Simulation summary

orthorhombic MnFe2PdB2 in Cmm2, #35 by PBEsol -> density 8.591 g cm⁻³, avg. NN distance rNN 2.160 Å, unit-cell edge length a 4.311 Å, unit-cell edge length b 7.350 Å, c-axis length 7.189 Å, mean distance d_avg of the 15 nearest atoms from the Pd site 2.584 Å
cubic NbW3 in Pm-3m, #221 by PBEsol (remark: doubtful: the cell is unstable against strain in DFT) -> C11 -44.72 GPa, C12 420.9 GPa, C44 -197.1 GPa
orthorhombic TiGeSi in Fdd2, #43 by LDA -> average DOS within approximately ±0.2 eV of the Fermi level 0.352 states/eV per atom
orthorhombic WMo3Te8 in Pmm2, #25 by rVV10 -> harmonic mean of the directional hole effective masses 1.438 mₑ, GH 27.07 GPa, polycrystalline Young's modulus (Hill) 66.35 GPa, polycrystalline Poisson's ratio ν (Hill average) 0.226
rhombohedral Mg2AuCu3 in R-3m, #166, biaxial ε∥ = -0.75%, (0001) plane by PBE -> average DOS within approximately ±0.2 eV of the Fermi level 0.420 states/eV per atom, strain energy Es 1.041 meV per atom, average in-plane stress (σxx + σyy)/2 (tensile > 0) -1.333 GPa
rhombohedral CsSrF3 in R-3c, #167 by LAK -> E_f -3.76 eV per atom
trigonal Zn2SSe in P3m1, #156, biaxial ε∥ = -0.8%, (0001) plane by PBEsol -> volume per atom 20.6 Å³ per atom
cubic SnSi7 in P-43m, #215, +1% biaxial strain parallel to (001), zero out-of-plane strain by PBE -> strain energy Es 2.413 meV per atom, average in-plane stress (σxx + σyy)/2 (tensile > 0) 1.767 GPa
orthorhombic NaAgS in Pnma, #62, under 4 GPa by LDA -> volume per atom 17.0 Å³ per atom
orthorhombic Fe2PtNi in Pmmm, #47, biaxial ε∥ = -0.8%, (010) plane by LDA -> magnetic moment per atom 1.53 Bohr magnetons per atom
tetragonal NaEuGa6 in P4/mmm, #123 by MACE-MPA-0 (machine-learned potential) -> bulk modulus 38 GPa
monoclinic As2Se3 in C2/m, #12, biaxial ε∥ = -2%, (100) plane by HSE06@PBE -> calculated band gap 0.74 eV [experiment: unstrained As2Se3 (amorphous): optical gap = 1.76 eV (298 K, Tauc gap)]
MoSSe, free-standing 2D crystal, biaxially strained in plane by +4.8% by PET-OMAD-S (machine-learned potential) (remark: without LO-TO splitting) -> highest Γ-point phonon frequency 405 cm^-1
monoclinic LuTaO4 in P2/c, #13, biaxial ε∥ = -1.5%, (001) plane by PBE -> average in-plane stress (σxx + σyy)/2 (tensile > 0) -3.832 GPa
hexagonal MoNi2Cu in P-6m2, #187 by PET-OMat-S (machine-learned potential) -> volume per atom 12.5 Å³ per atom
tetragonal RbAgCuBr4 in P4_2/mmc, #131, +2% biaxial strain parallel to (100), zero out-of-plane strain by RPBE -> average DOS within approximately ±0.4 eV of the Fermi level 0.331 states/eV per atom, strain energy Es 3.406 meV per atom, average in-plane stress (σxx + σyy)/2 (tensile > 0) 0.661 GPa